{"compound": "monoclinic Y₄AlGe₄", "space_group": "C2/m, No. 12", "method": "r2SCAN meta-GGA", "R at λ = 450 nm [%]": 46, "R at λ = 550 nm [%]": 50, "R at λ = 633 nm [%]": 46, "R at λ = 650 nm [%]": 46}
{"compound": "PrRhSi2", "space_group": "Cmcm", "method": "r2SCAN meta-GGA", "R at λ = 450 nm [%]": 41, "R at λ = 550 nm [%]": 46, "R at λ = 633 nm [%]": 45, "R at λ = 650 nm [%]": 45}